First-principles data

With DFT-PBEsol, we obtain for AlB2-type ZrB2 [P6/mmm] (+6.75% shear strain between [11-20] and [1-100]) (remark: without LO-TO splitting) an ω_max(Γ) of 874 cm-1.

Calculations on nickel indium germanide (Ni₄InGe₃) [Im3̄m] (cell parameters taken from Ni₄AlGe₃) with DFT-PBEsol (remark: without LO-TO splitting) yield an ω_max(Γ) of 287 cm-1.